Computed values

crystal & system & functional & remark & lowest-energy charge state over the entire ZnO bandgap [e] \\
\hline
an O vacancy near the interface of amorphous Al2O3 on ZnO(11-20) & 0.5 Å into the amorphous Al2O3 from interface 1 & HISS & one site in one model; shallow levels aren't counted; a lower structure may be missing & 2 \\